Calculated properties

a learned potential, harmonic, on a structure that the potential relaxed and DFT didn't run on Pd4Se (Cmcm, no. 63) finished: lowest optical phonon at Γ (negative if imaginary) by a learned potential = 53 cm⁻¹, highest phonon at Γ without the LO shift by a learned potential = 241 cm⁻¹, lowest phonon among the waves that double the cell (negative if imaginary) by a learned potential = 18 cm⁻¹, most imaginary phonon (negative, or 0 if there is none) by a learned potential = 0 cm⁻¹, top of the phonon spectrum by a learned potential = 265 cm⁻¹, mean phonon frequency by a learned potential = 149 cm⁻¹
PET-MAD, harmonic (on a structure that the potential relaxed and DFT didn't) run on Na4MoO5 (P-1) finished: lowest optical phonon at Γ (negative if imaginary) by a learned potential = 39 cm⁻¹, highest phonon at Γ without the LO shift by a learned potential = 761 cm⁻¹, lowest phonon among the waves that double the cell (negative if imaginary) by a learned potential = 33 cm⁻¹, most imaginary phonon (negative, or 0 if there is none) by a learned potential = 0 cm⁻¹, top of the phonon spectrum by a learned potential = 779 cm⁻¹, mean phonon frequency by a learned potential = 322 cm⁻¹
PET-MAD, harmonic (on a structure that the potential relaxed and DFT didn't) run on RbBaBiF6 (Imm2, no. 44) finished: lowest optical phonon at Γ (negative if imaginary) by a learned potential = -69 cm⁻¹, highest phonon at Γ without the LO shift by a learned potential = 395 cm⁻¹, lowest phonon among the waves that double the cell (negative if imaginary) by a learned potential = -66 cm⁻¹, most imaginary phonon (negative, or 0 if there is none) by a learned potential = -69 cm⁻¹, top of the phonon spectrum by a learned potential = 417 cm⁻¹
PET-MAD, harmonic, on a structure that the potential relaxed and DFT didn't run on RbLaO2 (R-3m, no. 166) finished: lowest optical phonon at Γ (negative if imaginary) by a learned potential = 55 cm⁻¹, highest phonon at Γ without the LO shift by a learned potential = 399 cm⁻¹, lowest phonon among the waves that double the cell (negative if imaginary) by a learned potential = 34 cm⁻¹, most imaginary phonon (negative, or 0 if there is none) by a learned potential = 0 cm⁻¹, top of the phonon spectrum by a learned potential = 482 cm⁻¹, mean phonon frequency by a learned potential = 194 cm⁻¹